Simulation summary

Ag3F2 (P63/mmc); DFT-r2SCAN; net spin moment 0.00 μB/atom